First-principles data

Compound	Symmetry	Case	Method	Remark	Calculated E_gap [eV]	experimental value
β-Li3N	P63/mmc	+4.5% shear strain between [11-20] and [1-100]	HSE06	-	2.24	unstrained Li3N (P6/mmm): band gap = 2.2 eV (300 K)
CsBrI6	C2/m	-	WC	-	0.47	-
CaPtO3	No. 63	shear strain of +0.75% between the [100] and [010] directions	TASK	-	1.72	-
Cd2HgS2Te	Cm	-	PBEsol	doubtful: the gap is so narrow that the bands may be crossed or inverted	0.02	-
elpasolite Cs2KCrF6	-	-	HSE06	-	5.93	-
TiNbSb	P4/nmm	-	HSE06	-	0.00	-
Cd2Mg3S3Se2	No. 44	ε_biax = +0.8% in the (010) plane	HSE06	-	2.84	-
Zn2SnTe4	No. 121	-	PBE0	-	1.91	-
SnS2	P21/c	-	HSE06	-	2.87	SnS2 (hexagonal, P-3m1): band gap = 2.22 eV (300 K)
Ag3Te6BrCl2	No. 1	at 6 GPa	r²SCAN	-	0.00	-
Fe2Ni3Pd4	No. 12	-	HISS	-	0.00	-
ferroelectric thiourea (CH4N2S)	-	-	LDA	-	3.22	-